Simulation summary

harmonic transition-state theory on RPBE//rev-vdW-DF2 gives the reaction Al(CH3)3* → Al(CH3)2* + CH3* on Al-terminated θ-CuAl2(001) precovered with 1.6 dmap per nm² (1.83 nm² cell, dmap: 1-dimethylamino-2-propoxide) (remark: the layer rearranges into a higher form than its reference, and a lower one may exist; may be too fast, as any rise to the separated fragments isn't counted; the reactant is unbound in this method, so this means little) a log10 of the forward rate constant in s⁻¹ (200 °C) of 13.0, a log10 of the forward rate constant in s⁻¹ (300 °C) of 13.1 and a log10 of the forward rate constant in s⁻¹ (400 °C) of 13.1. harmonic transition-state theory on r2SCAN+rVV10//rev-vdW-DF2 gives CH3CO* dissociation into CH3* and CO* on Ru(10-11) (remark: the same calculation in rev-vdW-DF2 missed its lab check on barriers) a log10 of the forward rate constant in s⁻¹ (200 °C) of 3.1, a log10 of the forward rate constant in s⁻¹ (300 °C) of 4.9, a log10 of the forward rate constant in s⁻¹ (400 °C) of 6.2 and a log10 of the backward rate constant in s⁻¹ (300 °C, per site at unit coverages) of -2.4. harmonic transition-state theory on rev-vdW-DF2 gives SiCl3* → SiCl2* + Cl* on the Si/Ti-terminated C54-TiSi2(131) surface (lattice parameters a < b < c) (remark: this method missed its lab check on barriers) a log10 of the forward rate constant in s⁻¹ (200 °C) of 12.2, a log10 of the forward rate constant in s⁻¹ (300 °C) of 12.3, a log10 of the forward rate constant in s⁻¹ (400 °C) of 12.4 and a log10 of the backward rate constant in s⁻¹ (300 °C, per site at unit coverages) of 1.9. harmonic transition-state theory on rev-vdW-DF2 predicts that CCHC(C)O* → CCC(C)O* + H* on Mo(110) (remark: this method missed its lab check on barriers) has a log10 of the forward rate constant in s⁻¹ (200 °C) of 3.9, a log10 of the forward rate constant in s⁻¹ (300 °C) of 5.5, a log10 of the forward rate constant in s⁻¹ (400 °C) of 6.6 and a log10 of the backward rate constant in s⁻¹ (300 °C, per site at unit coverages) of 4.9. harmonic transition-state theory on optB88-vdW//rev-vdW-DF2 gives the surface reaction HF* + O* → OH* + F* on the Co(0001) surface (remark: the same calculation in rev-vdW-DF2 missed its lab check on barriers; a lower minimum lies just before the saddle) a log10 of the forward rate constant in s⁻¹ (200 °C, per site at unit coverages) of 13.0, a log10 of the forward rate constant in s⁻¹ (300 °C, per site at unit coverages) of 13.0 and a log10 of the forward rate constant in s⁻¹ (400 °C, per site at unit coverages) of 12.6. harmonic transition-state theory on optB88-vdW//rev-vdW-DF2 predicts that the reaction Mo(NH)(CO)3* → Mo(CO)3* + NH* on Mo/N-terminated β-Mo2N(001) (remark: the same calculation in rev-vdW-DF2 missed its lab check on barriers) has a log10 of the forward rate constant in s⁻¹ (200 °C) of 6.7, a log10 of the forward rate constant in s⁻¹ (300 °C) of 7.8, a log10 of the forward rate constant in s⁻¹ (400 °C) of 8.7 and a log10 of the backward rate constant in s⁻¹ (300 °C, per site at unit coverages) of 9.4. harmonic transition-state theory on RPBE//rev-vdW-DF2 predicts that the reaction Al(C2H5)(Cp)* → Al(Cp)* + C2H5* on Al/Ir-terminated IrAl(110) (remark: no saddle, as the path falls straight to the products) has a log10 of the forward rate constant in s⁻¹ (200 °C) of 3.5, a log10 of the forward rate constant in s⁻¹ (300 °C) of 5.3, a log10 of the forward rate constant in s⁻¹ (400 °C) of 6.6 and a log10 of the backward rate constant in s⁻¹ (300 °C, per site at unit coverages) of 2.8. harmonic transition-state theory on rev-vdW-DF2 gives the reaction Al(C2H5)3F* → Al(C2H5)2F* + C2H5* on Al/Rh-terminated RhAl(110) (remark: this method missed its lab check on barriers; a bond is so stretched that an adsorbate may be little more than its pieces) a log10 of the forward rate constant in s⁻¹ (200 °C) of 12.0, a log10 of the forward rate constant in s⁻¹ (300 °C) of 12.3 and a log10 of the forward rate constant in s⁻¹ (400 °C) of 12.4. harmonic transition-state theory on RPBE//rev-vdW-DF2 gives dissociation of adsorbed SiCl2F2 into SiClF2* and Cl* on Si-terminated TaSi2(10-12) (remark: the reactant is unbound in this method, so this means little) a log10 of the forward rate constant in s⁻¹ (200 °C) of 2.3, a log10 of the forward rate constant in s⁻¹ (300 °C) of 4.0 and a log10 of the forward rate constant in s⁻¹ (400 °C) of 5.2. harmonic transition-state theory on optB88-vdW//rev-vdW-DF2 gives CH2NH(ads) → CH2(ads) + NH(ads) on ε-TaN(10-11) (N termination) (remark: the same calculation in rev-vdW-DF2 missed its lab check on barriers) a log10 of the forward rate constant in s⁻¹ (200 °C) of 0.1, a log10 of the forward rate constant in s⁻¹ (300 °C) of 2.4, a log10 of the forward rate constant in s⁻¹ (400 °C) of 4.1, a log10 of the backward rate constant in s⁻¹ (300 °C, per site at unit coverages) of -6.0 and a log10 of the reaction probability per collision from the gas (300 °C) of 0.0. harmonic transition-state theory on optB88-vdW//rev-vdW-DF2 gives the reaction Ti(CH3CH(CH3)O)3(NH3)* → Ti(CH3CH(CH3)O)3* + NH3* on N/Ti-terminated TiN(100) (remark: the same calculation in rev-vdW-DF2 missed its lab check on barriers; the saddle is mainly another motion than the bond's breaking) a log10 of the forward rate constant in s⁻¹ (200 °C) of 10.1, a log10 of the forward rate constant in s⁻¹ (300 °C) of 10.6, a log10 of the forward rate constant in s⁻¹ (400 °C) of 11.0 and a log10 of the backward rate constant in s⁻¹ (300 °C, per site at unit coverages) of 10.0. harmonic transition-state theory on r2SCAN+rVV10//rev-vdW-DF2 gives the surface reaction BC(ads) → B(ads) + C(ads) on CoSi2(111) with Si termination (remark: the same calculation in rev-vdW-DF2 missed its lab check on barriers) a log10 of the forward rate constant in s⁻¹ (200 °C) of -9.3, a log10 of the forward rate constant in s⁻¹ (300 °C) of -5.4 and a log10 of the forward rate constant in s⁻¹ (400 °C) of -2.7.